Simulation summary

r²SCAN gives TiFeCo2 [Fm-3m] a shear modulus of 104 GPa and a Young's modulus of 262 GPa.
r²SCAN predicts that V2AsSe [P-6m2] has a shear modulus of 62 GPa and a Young's modulus of 152 GPa.
r²SCAN gives W2B3 [P6_3/mmc] a shear modulus of 165 GPa and a Young's modulus of 420 GPa.
r²SCAN predicts that TaCu2Si2 [P-3m1] has a shear modulus of 19 GPa and a Young's modulus of 56 GPa.
r²SCAN+rVV10 predicts that Ir2Sb2TeS [P21] has a shear modulus of 75 GPa and a Young's modulus of 191 GPa.
r²SCAN predicts that pyrite-type rhodium diselenide [Pa-3] has a shear modulus of 56 GPa and a Young's modulus of 146 GPa.
r²SCAN predicts that Nd4SmTbTa2N8 [C2] has a shear modulus of 110 GPa and a Young's modulus of 271 GPa.
r²SCAN+rVV10 gives AgMg3Pd(PO4)3 [Imma] a shear modulus of 63 GPa and a Young's modulus of 160 GPa.
r²SCAN gives SrNbO3 [P-1] a shear modulus of 46 GPa and a Young's modulus of 122 GPa.
r²SCAN predicts that Ag2BiO4 [P2/m] has a shear modulus of 21 GPa and a Young's modulus of 50 GPa.
GGA-PBEsol predicts that Sr2Zr3N5 [P2_1/m] has a shear modulus of 119 GPa and a Young's modulus of 284 GPa.
r²SCAN+rVV10 predicts that ordered HfPtSn0.5Ge0.5 [Pmn2_1] has a shear modulus of 69 GPa and a Young's modulus of 182 GPa.
r²SCAN+rVV10 gives ordered La2Te1.5S1.5 [Pmc2_1] a shear modulus of 30 GPa and a Young's modulus of 78 GPa.
r²SCAN predicts that Y4GaSe3 [Pm-3m] has a shear modulus of 47 GPa and a Young's modulus of 117 GPa.
r²SCAN gives ordered Mg0.75Zn0.25O [I4/mmm] a shear modulus of 118 GPa and a Young's modulus of 288 GPa.
r²SCAN+U gives CuNi16IrO18 [P312] a shear modulus of 89 GPa and a Young's modulus of 233 GPa.
r²SCAN+U gives La2NiSnO6 [P2_1/c] a shear modulus of 69 GPa and a Young's modulus of 181 GPa.
r²SCAN gives KZr6Se8 [P-3] a shear modulus of 35 GPa and a Young's modulus of 90 GPa.
r²SCAN predicts that NaYRu3Si3 [P4/nmm] has a shear modulus of 53 GPa and a Young's modulus of 134 GPa.
r²SCAN+rVV10 predicts that Ac3Pb4 [Cmcm] has a shear modulus of 28 GPa and a Young's modulus of 71 GPa.
r²SCAN+rVV10 predicts that InBS3 [R-3] has a shear modulus of 24 GPa and a Young's modulus of 59 GPa.
GGA-PBEsol predicts that CaB2C2 [P4/mbm] has a shear modulus of 94 GPa and a Young's modulus of 230 GPa.
r²SCAN gives KIr2B2 [I4/mmm] a shear modulus of 44 GPa and a Young's modulus of 110 GPa.
GGA-PBEsol gives Pd3As2Se4 [Pbca] a shear modulus of 33 GPa and a Young's modulus of 90 GPa.